DFT results

Calculations on a neutral missing oxygen atom (v_O) (site 3 of 3) in Ba2LaRuO6 [No. 2] (30 atoms/cell) with r2SCAN+rVV10 (remark: not the ground state) yield a net spin magnetization integrated over the cell of 7 μB and a largest local spin magnetic moment μ_spin of 1.556 μB.
Calculations on a neutral Te vacancy (site 7 of 8) in V2WMoTe8 [P3m1] (48-atom cell) with DFT-LDA (remark: doubtful: the moment doesn't fit the electron count, so bands are partly filled on this k-mesh) yield a net spin magnetization integrated over the cell of 3.018 μB and a largest local spin magnetic moment μ_spin of 0.600 μB.
Calculations on an antimony-for-magnesium substitution (Sb_Mg) in wurtzite-derived Mg2PN3 (doped with 6.25% antimony) with WC yield a net spin magnetization integrated over the cell of 1 μB and a largest local spin magnetic moment μ_spin of 0.436 μB.
With MS-PBEl, we obtain for the neutral lithium self-interstitial (Li_i) in K2LiSb [No. 63] (32 atoms/cell) (remark: doubtful: the moment doesn't fit the electron count, so bands are partly filled on this k-mesh) a net spin magnetization integrated over the cell of 0.750 μB and a largest local spin magnetic moment μ_spin of 0.020 μB.
With optB88-vdW, we obtain for a neutral I interstitial in AgHg2I5 [P1] (32-atom cell) a net spin magnetization integrated over the cell of 0.997 μB and a largest local spin magnetic moment μ_spin of 0.225 μB.
Calculations on Cl substituting for S in MgAg2SnS4 [P-42m] (1 in 16) with BLYP yield a net spin magnetization integrated over the cell of 0.967 μB and a largest local spin magnetic moment μ_spin of 0.285 μB.
Calculations on a rhenium-for-aluminum substitution (Re_Al) (site 1 of 2) in monocalcium aluminate [No. 11] (1/8 substitution) with DFT-LDA yield a net spin magnetization integrated over the cell of 2 μB and a largest local spin magnetic moment μ_spin of 1.430 μB.
With DFT (PBEsol), we obtain for an aluminum-for-titanium substitution (Al_Ti) in ilmenite nickel titanate [No. 148] (1/8 substitution) (remark: not the ground state) a net spin magnetization integrated over the cell of 15 μB and a largest local spin magnetic moment μ_spin of 1.467 μB.
With MVS, we obtain for a rhodium-for-germanium substitution (Rh_Ge) in LT-TiPtGe (1/8 substitution) (remark: doubtful) a net spin magnetization integrated over the cell of 0.922 μB and a largest local spin magnetic moment μ_spin of 0.445 μB.
With DFT (r2SCAN), we obtain for As substituting for O (2-fold site) in Rb3NaW2O8 [P-3m1] (1 in 16) a net spin magnetization integrated over the cell of 1 μB and a largest local spin magnetic moment μ_spin of 0.413 μB.
Calculations on the neutral scandium self-interstitial (Sc_i) in BaSc2Se4O12 [No. 2] (38 atoms/cell) with r2SCAN+D3(BJ)-ATM yield a net spin magnetization integrated over the cell of 1 μB and a largest local spin magnetic moment μ_spin of 0.170 μB.
With DFT-LDA, we obtain for P substituting for Se in Y2CdSe4 [I41/amd] (1 in 16) (remark: doubtful) a net spin magnetization integrated over the cell of 0.268 μB and a largest local spin magnetic moment μ_spin of 0.134 μB.
Calculations on a cobalt-for-gold substitution (Co_Au) (site 1 of 2) in potassium tetrachloroaurate [No. 14] (1/4 substitution) with BLYP yield a net spin magnetization integrated over the cell of 2 μB and a largest local spin magnetic moment μ_spin of 1.596 μB.
With PBE0, we obtain for a substitutional molybdenum impurity (Mo_Ge) in diamond-cubic germanium (1/54 substitution) a net spin magnetization integrated over the cell of 2 μB and a largest local spin magnetic moment μ_spin of 1.521 μB.
With rVV10, we obtain for a sulfur-for-bromine substitution (S_Br) in NbBr2I2 [No. 71] (1/12 substitution) a net spin magnetization integrated over the cell of 1 μB and a largest local spin magnetic moment μ_spin of 0.448 μB.
With r2SCAN+rVV10, we obtain for a chlorine-for-oxygen substitution (Cl_O) (site 2 of 4) in CaMnGe2O7 [No. 5] (1/21 substitution) a net spin magnetization integrated over the cell of 10 μB and a largest local spin magnetic moment μ_spin of 3.299 μB.
With DFT (PBEsol), we obtain for a neutral missing silver atom (Va_Ag) in AgVF6 [No. 148] (32 atoms/cell) a net spin magnetization integrated over the cell of 1 μB and a largest local spin magnetic moment μ_spin of 0.241 μB.
Calculations on Au substituting for Sn in chalcopyrite ZnSnAs2 [I-42d] (10% Au) with DFT (PBEsol) (remark: doubtful: the moment doesn't fit the electron count, so bands are partly filled on this k-mesh) yield a net spin magnetization integrated over the cell of 0.698 μB and a largest local spin magnetic moment μ_spin of 0.079 μB.
Calculations on a neutral missing astatine atom (v_At) in La2Cl5At [No. 6] (32 atoms/cell) with hybrid DFT (HSE06) yield a net spin magnetization integrated over the cell of 1 μB and a largest local spin magnetic moment μ_spin of 0.184 μB.
With DFT (PBEsol), we obtain for Ir substituting for Mg in chalcopyrite MgSiP2 [I-42d] (1 in 10) (remark: doubtful: the moment doesn't fit the electron count, so bands are partly filled on this k-mesh) a net spin magnetization integrated over the cell of 0.524 μB and a largest local spin magnetic moment μ_spin of 0.168 μB.
With hybrid DFT (HSE06), we obtain for a neutral N vacancy (site 4 of 6) in ScAl2N3 [P3m1] (48-atom cell) (remark: doubtful) a net spin magnetization integrated over the cell of 0.500 μB and a largest local spin magnetic moment μ_spin of 0.066 μB.
With SOGGA11, we obtain for a sulfur-for-oxygen substitution (S_O) (site 1 of 4) in copper(II) orthovanadate [No. 14] (1/16 substitution) (remark: not the ground state; doubtful: the moment doesn't fit the electron count, so bands are partly filled on this k-mesh) a net spin magnetization integrated over the cell of 5.255 μB and a largest local spin magnetic moment μ_spin of 0.565 μB.
With DFT (r2SCAN), we obtain for substitutional Na on the Sc site in scheelite-type ScVO₄ [I4₁/a, No. 88] (1-in-4 replacement) a net spin magnetization integrated over the cell of 2 μB and a largest local spin magnetic moment μ_spin of 0.503 μB.
With sX-LDA, we obtain for a boron-for-nitrogen substitution (B_N) in manganese mononitride [No. 139] (1/16 substitution) (remark: doubtful: the k-mesh, or the interpolation on it, may be too coarse) a net spin magnetization integrated over the cell of 1.417 μB.